Calculated properties

rev-vdW-DF2 run on HCOOH* → HCOO* + H* on Ru(0001) precovered with 5.9 Cl/nm², slab area 1.02 × 10⁻¹⁴ cm² per cell finished: O-H bond length in the transition state (breaking bond) = 1.48 angstrom, ν‡ (magnitude of the imaginary frequency, fixed slab) = 829 1/cm, Q_ads^TS (Bader, net) = -0.43 e, ΔZPE‡ (forward) = -0.20 eV